With HISS, we obtain for a missing In atom near the interface of Al2O3 on In0.5Ga0.5As(001) terminated by cations (9.3 Å into the In0.5Ga0.5As from interface 2, the lower cation-terminated (001) face of In0.5Ga0.5As against Al2O3, at a site bonded to 4 As) (remark: one site in one model; the defect moves or rebonds away from this site; not converged with the cell's size; the same calculation in HSE06 missed its lab check) a defect effective U parameter centered on charge state +1 of 0.87 eV, a defect effective U parameter centered on charge state 0 of -0.74 eV and a defect effective U parameter centered on charge state -1 of 0.37 eV.

Calculations on an In vacancy near the interface of Al2O3 on In-terminated InP(001) (9.4 Å into the InP from interface 2, the lower cation-terminated (001) face of InP against Al2O3, at a site bonded to 4 P) with HSE (remark: one site in one model; the defect moves or rebonds away from this site; this method missed its lab check) yield a defect effective U parameter centered on charge state 0 of 0.07 eV, a defect effective U parameter centered on charge state -1 of -0.46 eV and a defect effective U parameter centered on charge state -2 of 0.17 eV.

Calculations on O interstitial near the amorphous HfO2/amorphous InGaZn4O7 interface (within amorphous InGaZn4O7, 1.0 Å off interface 2, attached to 2 O in charge state q = +2, to 2 Hf and 1 Zn in charge state q = -2) with HSE (remark: one site in one model; the defect moves or rebonds away from this site; this method missed its lab check) yield a defect effective U parameter centered on charge state +1 of -0.82 eV.

With TASK, we obtain for C on Si's site near the interface of nitrided SiO2 on 4H-SiC(11-20) (3.7 Å into the 4H-SiC from interface 1, at a site bonded to 4 C) (remark: one site in one model; the same calculation in HSE06 missed its lab check) a defect effective U parameter centered on charge state 0 of 3.09 eV and a defect effective U parameter centered on charge state -1 of 0.25 eV.